Relaxed structures from a DFT study of these cases:
- an O vacancy with Mg in place of Hf beside it near the interface of amorphous HfO2 on amorphous SiO2
- an O vacancy near the interface of amorphous HfO2 on amorphous SiO2

They can include metastable forms and reference structures, such as a clean host or a free molecule. Learned potentials proposed many of the starting structures, and made any amorphous part.

A periodic cell (Hf39MgO149Si35, charge -1, net moment 1 μB), relaxed in r2SCAN:
224
Lattice="11 0 0 0 11 0 0 0 24.3671" pbc="T T T"
O 7.022 3.711 0.041
Si 7.965 2.386 0.175
Hf 8.036 7.356 0.165
Hf 3.324 10.792 0.21
O 1.211 3.26 0.559
O 0.812 8.763 0.6
O 6.987 1.286 0.916
Hf 4.321 7.619 0.899
O 9.283 2.811 1.061
O 1.647 0.301 1.23
Hf 10.579 4.616 1.157
O 6.238 8.006 1.201
O 9.031 8.74 1.388
Hf 10.813 10.462 1.408
O 8.709 5.851 1.518
Hf 7.245 10.11 1.472
O 3.98 0.926 1.862
O 3.46 9.312 1.867
O 8.971 0.167 1.971
Hf 2.214 2.111 2.085
O 0.666 5.857 2.261
O 4.143 3.413 2.535
O 3.447 6.729 2.471
Hf 5.637 1.989 2.712
O 0.127 1.355 2.849
O 5.834 10.825 2.934
O 7.363 3.042 2.982
O 0.191 9.18 3.003
Hf 9.219 1.901 3.112
O 9.814 4.124 3.219
Hf 1.623 7.664 3.201
Hf 7.906 4.999 3.288
O 7.509 9.13 3.276
O 1.477 3.434 3.419
Hf 9.323 8.31 3.39
Hf 3.734 10.474 3.504
Hf 4.015 5.124 3.703
O 5.983 5.517 3.694
O 2.514 1 3.913
Hf 0.397 4.995 4.319
O 10.922 7.127 4.349
O 8.166 0.613 4.356
O 8.371 6.705 4.35
O 2.753 8.779 4.444
O 5.311 1.729 4.633
O 2.186 6.004 4.578
Hf 6.687 10.082 4.859
Hf 1.13 1.97 5.036
O 10.019 2.323 5.159
O 4.699 10.176 5.214
O 3.861 3.922 5.332
O 9.251 9.14 5.278
O 7.693 4.459 5.482
O 6.159 8.162 5.478
O 4.454 6.32 5.6
O 0.301 0.166 5.739
O 1.267 3.892 5.822
Hf 6.532 6.217 5.807
O 10.192 5.332 5.985
Hf 9.216 0.353 6.071
Hf 4.109 8.384 6.147
Hf 9.841 7.332 6.166
Hf 4.45 2.252 6.364
O 2.438 1.688 6.63
Hf 9.174 3.634 6.626
Hf 2.727 5.199 6.615
O 7.297 10.675 6.689
O 8.39 1.863 7.136
O 8.11 6.848 7.088
O 0.448 8.045 7.098
O 2.775 9.751 7.343
Hf 0.807 10.071 7.327
O 4.896 0.594 7.518
O 3.147 7.05 7.503
O 5.929 2.922 7.597
O 9.763 10.363 7.773
O 5.092 8.778 7.879
O 0.007 3.124 8.023
O 3.425 3.747 7.952
O 1.188 5.57 7.99
O 5.879 5.805 7.994
Hf 6.784 1.01 8.214
Hf 1.817 2.292 8.525
O 8.832 4.287 8.502
O 0.864 0.543 8.709
Hf 1.645 7.462 8.863
Hf 4.037 10.366 8.929
Hf 7.855 6.079 8.96
Hf 5.139 4.044 9.254
Hf 10.859 4.72 9.319
Hf 4.92 7.389 9.325
O 3.337 1.294 9.487
O 9.757 6.495 9.49
O 0.464 9.051 9.476
O 8.428 1.169 9.643
O 6.112 10.48 9.562
O 3.211 8.51 9.677
O 6.942 7.602 9.829
Hf 10.085 10.814 9.755
O 3.935 5.769 9.954
O 5.976 2.23 10.059
O 6.901 4.664 10.189
O 1.394 3.539 10.303
O 1.243 6.222 10.456
Hf 7.994 2.936 10.583
O 9.03 9.319 10.616
Mg 10.401 7.863 10.764
O 4.003 3.636 11.003
O 9.841 3.745 10.954
Hf 7.082 9.391 10.959
O 10.78 0.939 11.187
O 3.924 10.596 11.239
O 5.142 8.329 11.275
Hf 4.218 1.676 11.37
Hf 2.622 5.084 11.46
Hf 0.28 2.639 11.922
Si 4.174 9.292 12.157
O 7.292 10.892 12.198
O 2.385 1.897 12.317
O 7.831 2.449 12.448
O 0.006 7.553 12.496
O 5.407 1.582 12.935
O 7.293 8.196 12.944
O 2.866 8.69 12.899
O 1.082 4.357 13.027
O 3.526 5.93 13.021
Si 6.974 1.207 13.062
Si 8.446 7.056 13.334
O 5.168 9.694 13.416
Si 1.891 1.445 13.823
O 0.359 1.906 13.8
O 2.077 10.881 13.987
O 7.726 5.797 14.085
Si 10.975 7.543 14.068
Si 6.184 8.659 14.115
O 9.703 4.153 14.304
Si 2.27 9.332 14.277
Si 4.367 6.03 14.381
O 5.423 7.284 14.438
Si 0.299 4.585 14.473
O 9.393 7.756 14.461
O 7.434 0.945 14.596
O 5.098 4.59 14.606
O 0.878 8.701 14.735
O 0.453 6.16 14.758
O 2.833 2.205 14.878
Si 8.425 4.753 15.126
O 7.059 9.396 15.264
O 3.314 9.188 15.505
O 7.257 3.785 15.74
Si 7.688 10.85 15.732
O 3.524 6.266 15.768
O 0.745 3.88 15.866
Si 5.639 3.873 15.96
O 9.245 10.894 16.219
O 4.994 2.409 16.259
Si 3.438 1.969 16.352
O 9.086 5.506 16.395
O 3.133 0.462 16.815
O 0.349 1.405 16.85
Si 3.374 9.885 16.955
O 6.901 0.252 17.081
Si 0.947 2.911 17.134
O 5.096 4.764 17.227
Si 4.252 6.163 17.217
Si 10.037 0.635 17.433
O 2.552 2.861 17.382
O 5.398 7.275 17.476
O 4.825 9.773 17.573
Si 8.99 5.719 17.98
O 2.401 9.077 17.962
O 9.18 1.79 18.216
Si 6.173 10.336 18.169
O 3.14 6.479 18.357
O 7.714 6.563 18.362
O 0.224 3.408 18.508
O 10.288 6.515 18.505
O 7.014 9.019 18.593
O 10.392 10.56 18.599
O 8.78 4.314 18.735
Si 6.482 7.492 18.653
Si 2.634 7.882 19.039
Si 9.729 3.068 19.061
O 5.921 0.229 19.477
O 1.257 7.612 19.777
Si 10.714 7.219 19.89
O 5.911 7.089 20.117
Si 9.882 10.189 20.098
O 3.688 8.402 20.172
O 9.884 8.578 20.215
O 8.392 10.742 20.384
Si 6.987 0.488 20.651
O 9.663 2.833 20.675
O 7.186 2.075 20.763
O 10.501 6.166 21.11
Si 4.718 7.559 21.105
O 10.862 10.892 21.186
Si 8.332 2.835 21.612
O 3.888 6.302 21.694
O 7.787 4.313 21.96
O 6.319 10.955 22.01
O 5.392 8.493 22.263
Si 0.4 0.339 22.641
O 0.967 1.878 22.588
O 5.186 4.255 22.633
Si 10.653 6.584 22.674
O 1.018 7.519 22.66
O 2.574 4.127 22.767
Si 3.854 5.158 22.863
O 1.705 10.293 22.946
O 8.505 2.042 23.03
Si 6.137 9.727 23.012
Si 6.681 4.646 23.113
O 9.406 7.454 23.145
Si 1.967 2.802 23.496
O 6.788 6.177 23.522
Si 1.577 8.704 23.573
O 10.752 5.33 23.702
O 3.18 8.642 23.844
O 7.509 9.345 23.777
O 10.426 0.049 23.865
O 3.125 1.794 24.021
O 3.922 5.936 24.269
O 5.28 10.273 24.295

A periodic cell (Hf39MgO149Si35, charge -2), relaxed in r2SCAN:
224
Lattice="11 0 0 0 11 0 0 0 24.3671" pbc="T T T"
O 7.018 3.704 0.029
Si 7.968 2.385 0.168
Hf 8.028 7.352 0.182
Hf 3.324 10.793 0.216
O 1.202 3.261 0.563
O 0.809 8.759 0.615
O 6.992 1.281 0.901
Hf 4.309 7.613 0.909
O 9.278 2.808 1.064
O 1.64 0.298 1.229
Hf 10.555 4.619 1.168
O 6.225 8.009 1.2
O 9.024 8.73 1.403
Hf 10.806 10.461 1.425
O 8.694 5.844 1.528
Hf 7.241 10.112 1.484
O 3.97 0.93 1.867
O 3.48 9.322 1.861
O 8.961 0.162 1.979
Hf 2.197 2.108 2.096
O 0.648 5.853 2.269
O 4.125 3.413 2.542
O 3.43 6.73 2.477
Hf 5.623 1.989 2.726
O 0.11 1.337 2.84
O 5.831 10.829 2.938
O 7.352 3.035 2.987
O 0.178 9.175 3.017
Hf 9.208 1.897 3.127
O 9.798 4.118 3.225
Hf 1.602 7.651 3.221
Hf 7.886 4.996 3.323
O 7.496 9.121 3.284
O 1.453 3.422 3.423
Hf 9.312 8.304 3.415
Hf 3.728 10.473 3.511
Hf 4 5.121 3.718
O 5.965 5.516 3.7
O 2.495 0.992 3.915
Hf 0.381 4.984 4.335
O 8.159 0.601 4.364
O 8.368 6.699 4.365
O 10.909 7.118 4.368
O 2.742 8.783 4.435
O 5.289 1.73 4.637
O 2.17 5.999 4.582
Hf 6.68 10.063 4.877
Hf 1.122 1.961 5.057
O 10.01 2.32 5.162
O 4.694 10.168 5.215
O 3.857 3.919 5.338
O 9.235 9.127 5.299
O 7.673 4.455 5.488
O 6.145 8.147 5.494
O 4.43 6.32 5.62
O 0.291 0.161 5.755
O 1.265 3.887 5.822
Hf 6.508 6.205 5.859
O 10.172 5.316 5.995
Hf 9.207 0.344 6.087
Hf 9.824 7.312 6.201
Hf 4.081 8.386 6.168
Hf 4.444 2.252 6.386
O 2.433 1.686 6.633
Hf 2.72 5.197 6.636
Hf 9.154 3.622 6.652
O 7.284 10.662 6.701
O 8.367 1.853 7.133
O 8.087 6.836 7.111
O 0.448 8.033 7.091
O 2.77 9.769 7.321
Hf 0.799 10.052 7.345
O 4.881 0.59 7.525
O 3.113 7.053 7.525
O 5.925 2.916 7.612
O 9.751 10.364 7.782
O 5.066 8.779 7.882
O 10.992 3.103 8.001
O 3.424 3.733 7.954
O 1.183 5.544 7.974
O 5.871 5.792 7.997
Hf 6.768 0.995 8.241
Hf 1.808 2.273 8.541
O 8.807 4.274 8.521
O 0.867 0.529 8.722
Hf 1.579 7.441 8.902
Hf 4.022 10.358 8.949
Hf 7.864 6.102 9.016
Hf 5.131 4.041 9.273
Hf 10.855 4.695 9.306
Hf 4.871 7.385 9.328
O 9.817 6.516 9.353
O 3.336 1.286 9.501
O 0.429 9.044 9.464
O 8.422 1.17 9.641
O 6.071 10.484 9.58
O 3.158 8.51 9.663
O 6.891 7.635 9.771
Hf 10.083 10.766 9.775
O 3.914 5.752 9.959
O 5.969 2.229 10.071
O 6.887 4.666 10.194
O 1.39 3.487 10.293
O 1.204 6.129 10.441
Hf 7.997 2.938 10.58
O 9.003 9.292 10.593
O 9.852 3.725 10.942
Mg 10.277 7.736 10.903
O 3.993 3.624 11.024
Hf 7.071 9.364 10.988
O 10.763 0.908 11.205
O 5.093 8.32 11.262
O 3.908 10.59 11.278
Hf 4.224 1.662 11.388
Hf 2.605 5.063 11.484
Hf 0.277 2.609 11.922
Si 4.193 9.294 12.204
O 7.322 10.922 12.152
O 2.384 1.877 12.333
O 7.844 2.466 12.449
O 0.408 7.733 12.417
O 7.285 8.185 12.847
O 5.427 1.58 12.943
Si 6.998 1.209 13.049
O 1.081 4.335 13.013
O 3.52 5.934 13.017
Si 8.507 6.943 12.957
O 2.928 8.692 12.996
O 5.245 9.69 13.411
Si 1.887 1.436 13.841
O 0.357 1.903 13.811
O 7.723 5.814 13.941
Si 0.046 7.58 13.938
O 2.068 10.878 14.032
O 9.437 7.7 14.138
Si 6.269 8.616 14.069
O 9.707 4.2 14.346
Si 2.258 9.328 14.334
Si 4.378 6.051 14.366
O 5.447 7.282 14.419
Si 0.3 4.62 14.46
O 7.474 0.92 14.574
O 5.074 4.596 14.597
O 0.493 6.191 14.679
O 0.868 8.7 14.801
O 2.838 2.196 14.891
Si 8.396 4.872 15.058
O 7.14 9.348 15.23
O 3.309 9.214 15.568
O 7.268 3.861 15.712
Si 7.71 10.815 15.702
O 3.558 6.311 15.767
O 0.761 3.917 15.86
Si 5.656 3.904 15.943
O 5.024 2.434 16.248
O 9.253 10.882 16.235
O 8.97 5.697 16.345
Si 3.471 1.993 16.356
O 0.366 1.417 16.829
O 3.215 0.494 16.872
O 6.857 0.212 17.016
Si 3.377 9.909 17.009
Si 0.966 2.928 17.111
O 5.098 4.773 17.222
Si 4.316 6.207 17.197
Si 10.065 0.632 17.423
O 2.568 2.884 17.374
O 5.538 7.246 17.426
O 4.807 9.707 17.67
Si 8.993 5.753 17.943
O 2.366 9.148 18.023
O 9.198 1.766 18.22
Si 6.183 10.321 18.154
O 3.237 6.58 18.354
O 0.246 3.399 18.498
O 10.332 6.482 18.479
O 8.797 4.291 18.59
O 7.792 6.575 18.565
O 7.063 9.031 18.585
O 10.444 10.566 18.593
Si 6.529 7.505 18.672
Si 9.737 3.076 19.019
Si 2.643 7.929 19.063
O 5.966 0.244 19.448
O 1.279 7.555 19.778
Si 10.728 7.195 19.871
O 5.861 7.144 20.103
Si 9.917 10.184 20.082
O 3.644 8.456 20.241
O 9.919 8.572 20.183
O 8.429 10.742 20.37
Si 7.021 0.482 20.633
O 9.652 2.893 20.641
O 7.203 2.07 20.761
O 10.489 6.165 21.108
Si 4.692 7.587 21.124
O 10.879 10.882 21.19
Si 8.337 2.857 21.598
O 3.88 6.31 21.701
O 7.767 4.325 21.947
O 6.347 10.932 21.982
O 5.392 8.489 22.29
O 0.957 1.875 22.596
O 5.175 4.258 22.631
Si 0.398 0.333 22.652
Si 10.633 6.587 22.674
O 0.996 7.527 22.666
O 2.563 4.126 22.767
Si 3.843 5.161 22.865
O 8.527 2.067 23.018
Si 6.144 9.732 23.015
O 1.703 10.29 22.959
Si 6.67 4.648 23.111
O 9.382 7.453 23.141
Si 1.959 2.802 23.504
O 6.778 6.175 23.534
Si 1.569 8.701 23.586
O 10.732 5.335 23.706
O 7.508 9.35 23.792
O 10.419 0.039 23.871
O 3.173 8.633 23.85
O 3.12 1.794 24.017
O 3.909 5.93 24.274
O 5.278 10.303 24.275

A periodic cell (Hf39MgO149Si35), relaxed in r2SCAN:
224
Lattice="11 0 0 0 11 0 0 0 24.3671" pbc="T T T"
O 7.025 3.72 0.06
Si 7.96 2.389 0.18
Hf 8.027 7.373 0.153
Hf 3.311 10.813 0.211
O 1.198 3.279 0.578
O 0.779 8.78 0.576
O 6.984 1.292 0.934
Hf 4.311 7.645 0.9
O 9.285 2.821 1.058
O 1.636 0.309 1.247
Hf 10.577 4.643 1.158
O 6.231 8.025 1.208
O 9.017 8.748 1.398
Hf 10.806 10.462 1.398
O 8.708 5.861 1.507
Hf 7.243 10.122 1.477
O 3.97 0.945 1.868
O 3.438 9.323 1.88
O 8.977 0.18 1.985
Hf 2.199 2.124 2.097
O 0.66 5.881 2.283
O 4.149 3.435 2.548
O 3.448 6.748 2.482
Hf 5.638 2.008 2.709
O 0.142 1.401 2.868
O 5.827 10.845 2.94
O 7.366 3.059 2.982
O 0.193 9.182 3.001
Hf 9.23 1.92 3.11
O 9.816 4.148 3.23
Hf 1.632 7.68 3.217
Hf 7.906 5.013 3.259
O 7.52 9.168 3.299
Hf 9.324 8.326 3.402
O 1.498 3.465 3.451
Hf 3.726 10.493 3.508
Hf 4.014 5.141 3.707
O 5.985 5.543 3.695
O 2.523 1.028 3.932
Hf 0.4 5.021 4.337
O 8.362 6.717 4.344
O 8.184 0.64 4.375
O 10.927 7.148 4.384
O 2.75 8.801 4.469
O 5.34 1.757 4.643
O 2.193 6.027 4.598
Hf 6.682 10.134 4.861
Hf 1.145 2.011 5.05
O 10.035 2.353 5.173
O 4.693 10.21 5.224
O 9.283 9.157 5.299
O 3.872 3.959 5.358
O 7.691 4.474 5.477
O 6.166 8.205 5.473
O 4.471 6.351 5.618
O 0.323 0.191 5.743
Hf 6.549 6.262 5.76
O 1.28 3.934 5.862
O 10.209 5.358 6.028
Hf 9.236 0.364 6.081
Hf 9.866 7.366 6.197
Hf 4.117 8.411 6.151
Hf 4.476 2.287 6.364
O 2.458 1.719 6.645
Hf 9.155 3.659 6.602
Hf 2.737 5.237 6.638
O 7.321 10.692 6.699
O 8.113 6.856 7.082
O 8.421 1.875 7.155
O 0.458 8.065 7.172
Hf 0.836 10.098 7.314
O 2.801 9.786 7.366
O 4.926 0.628 7.522
O 3.135 7.099 7.505
O 5.951 2.958 7.609
O 9.801 10.372 7.799
O 5.114 8.799 7.887
O 3.439 3.777 7.969
O 5.862 5.833 8.04
O 0.021 3.129 8.051
O 1.243 5.593 8.132
Hf 6.82 1.033 8.211
Hf 1.84 2.32 8.527
O 8.835 4.287 8.5
O 0.908 0.545 8.716
Hf 7.85 6.076 8.946
Hf 1.688 7.501 8.939
Hf 4.068 10.41 8.923
Hf 5.149 4.079 9.248
Hf 10.83 4.711 9.319
Hf 4.958 7.423 9.329
O 3.356 1.334 9.5
O 9.736 6.483 9.534
O 6.17 10.493 9.535
O 0.486 9.053 9.58
O 8.448 1.158 9.674
O 3.267 8.565 9.714
O 6.993 7.624 9.831
Hf 10.145 10.805 9.778
O 3.872 5.849 9.951
O 5.989 2.25 10.066
O 6.913 4.678 10.204
O 1.401 3.618 10.327
Hf 7.997 2.933 10.594
O 1.19 6.412 10.663
O 9.106 9.318 10.704
Mg 10.422 7.79 10.819
Hf 7.138 9.43 10.917
O 4.032 3.7 11.006
O 9.839 3.763 10.976
O 10.833 0.969 11.189
O 4.023 10.648 11.226
O 5.242 8.362 11.296
Hf 4.248 1.737 11.37
Hf 2.635 5.142 11.467
Hf 0.296 2.676 11.92
Si 4.239 9.331 12.121
O 7.254 10.868 12.242
O 2.407 1.949 12.307
O 7.846 2.429 12.454
O 9.939 7.198 12.756
O 2.884 8.72 12.764
O 5.41 1.613 12.957
O 3.547 5.969 13.035
O 7.391 8.205 13.032
Si 6.967 1.21 13.083
O 1.113 4.391 13.051
O 5.141 9.688 13.462
Si 8.519 7.231 13.667
Si 1.921 1.488 13.807
O 0.391 1.956 13.81
O 2.095 10.912 13.924
O 7.882 5.819 14.077
Si 6.188 8.682 14.143
Si 2.231 9.351 14.109
Si 10.786 7.49 14.247
O 0.747 8.733 14.191
O 9.751 4.105 14.321
Si 4.39 6.037 14.395
Si 0.338 4.541 14.498
O 5.467 7.283 14.468
O 7.43 0.968 14.619
O 5.124 4.596 14.598
O 0.471 6.161 14.757
O 2.856 2.229 14.873
O 9.351 7.838 14.946
Si 8.477 4.708 15.142
O 7.064 9.428 15.278
O 3.075 9.095 15.454
O 7.265 3.789 15.716
O 3.525 6.25 15.767
Si 7.711 10.877 15.752
O 0.803 3.911 15.91
Si 5.643 3.859 15.952
O 9.281 10.923 16.194
Si 3.449 1.947 16.346
O 5.008 2.388 16.25
O 9.16 5.419 16.417
O 3.101 0.424 16.733
O 0.361 1.424 16.856
Si 3.351 9.845 16.867
O 6.972 0.256 17.129
Si 0.974 2.913 17.174
O 5.092 4.743 17.219
Si 4.209 6.119 17.237
O 4.878 9.783 17.301
Si 10.038 0.667 17.433
O 2.58 2.823 17.405
O 5.304 7.263 17.546
Si 8.992 5.725 17.988
O 2.472 9.051 17.959
Si 6.137 10.311 18.117
O 9.18 1.837 18.186
O 7.667 6.549 18.225
O 3.064 6.411 18.352
O 0.237 3.414 18.538
O 10.258 6.573 18.504
O 6.943 8.992 18.591
O 10.377 10.591 18.6
Si 6.455 7.456 18.661
O 8.797 4.352 18.798
Si 2.646 7.846 19.038
Si 9.73 3.082 19.081
O 5.832 0.183 19.434
O 1.251 7.656 19.769
Si 10.709 7.256 19.896
O 5.967 7.034 20.149
O 3.741 8.344 20.138
Si 9.844 10.218 20.095
O 9.872 8.608 20.222
O 8.333 10.74 20.325
Si 6.916 0.464 20.603
O 7.131 2.049 20.738
O 9.623 2.796 20.681
O 10.499 6.19 21.103
Si 4.75 7.518 21.112
O 10.8 10.933 21.195
Si 8.277 2.802 21.601
O 3.894 6.278 21.692
O 7.745 4.284 21.951
O 6.271 10.924 21.971
O 5.389 8.463 22.28
Si 0.37 0.366 22.642
O 0.94 1.904 22.597
O 1.018 7.538 22.644
O 5.166 4.243 22.68
Si 10.655 6.604 22.671
O 2.552 4.143 22.784
Si 3.841 5.16 22.883
O 1.678 10.319 22.933
O 8.456 2.019 23.026
Si 6.119 9.723 23.008
Si 6.668 4.639 23.125
O 9.406 7.47 23.144
Si 1.944 2.819 23.508
O 6.793 6.174 23.521
Si 1.561 8.73 23.558
O 10.759 5.354 23.705
O 3.162 8.676 23.848
O 7.498 9.361 23.776
O 10.406 0.078 23.875
O 3.1 1.81 24.033
O 3.905 5.965 24.274
O 5.264 10.28 24.289

A periodic cell (Hf39MgO149Si35, charge -1, net moment 1 μB), relaxed in r2SCAN:
224
Lattice="11 0 0 0 11 0 0 0 24.3671" pbc="T T T"
O 7.02 3.703 0.046
Si 7.959 2.376 0.171
Hf 8.024 7.356 0.16
Hf 3.312 10.797 0.208
O 1.195 3.257 0.572
O 0.782 8.764 0.588
O 6.981 1.279 0.919
Hf 4.305 7.626 0.899
O 9.279 2.806 1.054
O 1.634 0.293 1.236
Hf 10.563 4.626 1.157
O 6.224 8.011 1.2
O 9.014 8.731 1.4
Hf 10.801 10.454 1.407
O 8.7 5.843 1.51
Hf 7.238 10.111 1.477
O 3.963 0.935 1.866
O 3.457 9.318 1.868
O 8.964 0.165 1.982
Hf 2.187 2.104 2.101
O 0.653 5.859 2.276
O 4.138 3.422 2.546
O 3.438 6.736 2.477
Hf 5.628 1.996 2.713
O 0.125 1.363 2.847
O 5.826 10.835 2.936
O 7.36 3.042 2.981
O 0.185 9.17 3.005
Hf 9.221 1.904 3.116
O 9.809 4.127 3.224
Hf 1.617 7.659 3.22
Hf 7.899 4.999 3.282
O 7.509 9.147 3.294
O 1.474 3.433 3.447
Hf 9.316 8.312 3.41
Hf 3.726 10.479 3.506
Hf 4.012 5.13 3.708
O 5.98 5.526 3.693
O 2.506 1.003 3.929
Hf 0.391 4.995 4.337
O 8.366 6.702 4.349
O 8.178 0.621 4.372
O 10.92 7.128 4.378
O 2.75 8.787 4.45
O 5.32 1.742 4.639
O 2.183 6.008 4.588
Hf 6.681 10.106 4.869
Hf 1.14 1.986 5.067
O 10.03 2.34 5.172
O 4.692 10.195 5.219
O 3.871 3.937 5.346
O 9.265 9.139 5.301
O 7.687 4.46 5.48
O 6.158 8.18 5.477
O 4.456 6.336 5.607
O 0.312 0.176 5.76
O 1.28 3.913 5.849
Hf 6.536 6.235 5.801
O 10.2 5.336 6.02
Hf 9.227 0.352 6.087
Hf 9.856 7.34 6.203
Hf 4.108 8.403 6.153
Hf 4.468 2.269 6.376
Hf 9.152 3.643 6.629
Hf 2.741 5.215 6.631
O 2.451 1.706 6.652
O 7.306 10.681 6.7
O 8.105 6.845 7.085
O 0.464 8.055 7.135
O 8.406 1.861 7.151
Hf 0.823 10.084 7.346
O 2.788 9.776 7.352
O 4.913 0.614 7.528
O 3.152 7.075 7.509
O 5.949 2.938 7.609
O 9.778 10.374 7.802
O 5.101 8.801 7.874
O 0.018 3.128 8.041
O 3.443 3.756 7.96
O 5.881 5.818 8.006
O 1.245 5.569 8.069
Hf 6.802 1.016 8.234
Hf 1.836 2.311 8.548
O 8.828 4.282 8.517
O 0.886 0.555 8.727
Hf 1.669 7.481 8.902
Hf 4.064 10.389 8.943
Hf 7.861 6.096 8.976
Hf 5.149 4.064 9.258
Hf 10.85 4.718 9.313
Hf 4.936 7.412 9.314
O 9.796 6.521 9.391
O 3.352 1.314 9.506
O 0.485 9.062 9.528
O 6.136 10.491 9.564
O 8.448 1.191 9.664
O 3.235 8.544 9.684
O 6.959 7.658 9.767
Hf 10.111 10.84 9.781
O 3.912 5.805 9.945
O 5.99 2.248 10.072
O 6.9 4.685 10.193
O 1.404 3.593 10.323
Hf 8.002 2.962 10.598
O 1.226 6.336 10.569
Mg 10.397 7.814 10.747
O 9.081 9.337 10.661
O 4.023 3.668 11.009
O 9.848 3.785 10.97
Hf 7.121 9.39 10.973
O 10.81 0.995 11.192
O 5.176 8.336 11.268
O 3.983 10.621 11.256
Hf 4.244 1.705 11.387
Hf 2.648 5.123 11.471
Hf 0.289 2.693 11.948
Si 4.212 9.297 12.152
O 7.265 10.914 12.195
O 2.402 1.936 12.316
O 7.849 2.46 12.459
O 10.312 7.155 12.579
O 2.85 8.697 12.803
O 7.344 8.246 12.921
O 5.417 1.615 12.965
O 3.574 5.965 13.02
Si 6.982 1.226 13.076
O 1.129 4.395 13.072
Si 8.525 7.024 13.163
O 5.157 9.644 13.458
Si 1.914 1.465 13.815
O 0.384 1.929 13.813
O 7.821 5.723 13.933
O 2.098 10.894 13.938
Si 10.765 7.478 14.142
Si 6.251 8.643 14.113
Si 2.194 9.328 14.154
O 9.772 4.124 14.343
O 0.715 8.746 14.343
Si 4.422 6.031 14.382
Si 0.345 4.593 14.521
O 5.511 7.255 14.465
O 7.458 0.955 14.603
O 5.109 4.567 14.59
O 9.23 7.711 14.572
O 0.466 6.192 14.801
O 2.854 2.209 14.879
Si 8.447 4.756 15.074
O 7.088 9.413 15.265
O 3.1 9.094 15.467
O 7.278 3.788 15.703
Si 7.734 10.85 15.727
O 3.559 6.258 15.759
Si 5.663 3.848 15.938
O 0.818 3.917 15.917
O 5.024 2.377 16.245
O 9.303 10.903 16.183
Si 3.466 1.939 16.344
O 9.072 5.517 16.365
O 3.13 0.42 16.755
O 0.382 1.415 16.845
Si 3.367 9.839 16.874
O 6.993 0.233 17.109
Si 0.993 2.907 17.164
O 5.109 4.73 17.211
Si 4.246 6.118 17.223
O 4.89 9.757 17.321
Si 10.063 0.647 17.415
O 2.598 2.818 17.404
O 5.363 7.239 17.545
Si 8.999 5.726 17.95
O 2.477 9.059 17.972
Si 6.158 10.302 18.105
O 9.201 1.803 18.186
O 3.105 6.422 18.344
O 7.72 6.556 18.357
O 0.261 3.387 18.54
O 10.295 6.53 18.477
O 6.955 8.991 18.617
O 10.408 10.572 18.587
O 8.816 4.321 18.712
Si 6.475 7.453 18.69
Si 2.655 7.843 19.033
Si 9.744 3.066 19.054
O 5.855 0.191 19.415
O 1.263 7.624 19.763
Si 10.718 7.227 19.871
Si 9.863 10.196 20.074
O 5.948 7.034 20.167
O 3.728 8.348 20.155
O 9.883 8.585 20.192
O 8.357 10.734 20.311
Si 6.936 0.451 20.587
O 7.141 2.037 20.737
O 9.622 2.812 20.662
O 10.497 6.176 21.093
Si 4.732 7.515 21.123
O 10.809 10.903 21.19
Si 8.284 2.801 21.589
O 3.874 6.272 21.7
O 7.739 4.279 21.941
O 6.291 10.895 21.949
O 5.377 8.451 22.297
Si 0.367 0.342 22.641
O 0.933 1.882 22.595
O 1.005 7.525 22.649
O 5.161 4.235 22.666
Si 10.643 6.588 22.663
O 2.546 4.124 22.779
Si 3.832 5.145 22.881
O 1.676 10.299 22.936
O 8.469 2.02 23.016
Si 6.123 9.712 23.004
Si 6.663 4.629 23.116
O 9.391 7.452 23.136
Si 1.941 2.797 23.504
O 6.786 6.161 23.522
Si 1.555 8.712 23.566
O 10.745 5.337 23.698
O 3.157 8.654 23.848
O 7.497 9.347 23.777
O 10.402 0.053 23.873
O 3.103 1.788 24.013
O 3.899 5.939 24.277
O 5.266 10.286 24.273
